- Gd7Cu16UO32 in P2: r2SCAN+U formation enthalpy -1.93 eV atom⁻¹